Simulation summary

Pd3PtTe4Se4 [Cm] by LDA -> mean density of states in a window of roughly ±0.4 eV centred on E_F 0.430 states/eV per atom
TaMg2N3 [Cmc21] by HSE06 -> unit-cell parameter a 10.12 Å, b 5.939 Å, lattice constant c 5.252 Å, density 5.712 g/cm³, ⟨d_NN⟩ 1.971 Å, smallest interatomic separation 1.899 Å
Ta4B3Sn [P63/mmc], neutral Sn_Ta (6-fold site), 48-atom supercell, referenced to the pure elements by PBEsol -> formation enthalpy 5.97 eV
MnK2I2Cl4 [I4/mmm] by PBEsol -> maximum local spin moment 2.930 Bohr magnetons